Calculated properties

Formula  Symmetry  Functional  Plasma frequency [eV]  Rms Fermi velocity [×10⁵ m/s]  Resistivity times mean free path [×10⁻¹⁶ Ω m²]  Lowest plasma frequency [eV]  Highest plasma frequency [eV]  Resistivity times mean free path along best axis [×10⁻¹⁶ Ω m²]
UCoSn  P6̄2m  r²SCAN  1.93  2.53  38.2  1.62  2.44  26.6